First-principles data

* Na6BaHg2 (P4/mmm, tetragonal): r2SCAN mean Na Bader volume 26.5 Å³, mean Ba Bader volume 34.6 Å³, mean Hg Bader volume 56.8 Å³